Calculated properties

LaYNb2O8 (I-4) by GW (G0W0@r2SCAN) => theoretical smallest direct gap 5.976 eV
RbYIn2I6 (R3) by HISS => theoretical smallest direct gap 3.119 eV
BaZnO2 (P3121) by r2SCAN+D3(BJ) => theoretical smallest direct gap 2.916 eV
Cs6H4IBr (C2/m) by r2SCAN+rVV10 => theoretical smallest direct gap 3.001 eV